Simulation summary

Compound, Symmetry, Functional, Y 4d partial density of states at the Fermi level per eV per Y atom, Cu 3d partial density of states at the Fermi level per eV per Cu atom
Y4Mg3Cu2, C2/m, r2SCAN meta-GGA, 1.07, 0.11